DFT results

carbon at an interstitial site near the interface of nitrided SiO2 with the polar basal faces of 4H-SiC (5.4 Å into the 4H-SiC from interface 2, the C face, (000-1), of 4H-SiC against nitrided SiO2, bonded to 1 C + 2 Si at charge +2, bonded to 4 Si at charge -2) was studied in TASK (remark: one site in one model; the same calculation in HSE06 missed its lab check), where its transition level above valence band of 4H-SiC (+2/+1) equals 0.61 eV, its transition level above valence band of 4H-SiC (+1/0) equals 1.28 eV and its transition level above valence band of 4H-SiC (0/-1) equals 2.48 eV.